Simulation summary

WMo2B3 in Cmcm by r²SCAN+D4 -> heat of formation -0.51 eV atom⁻¹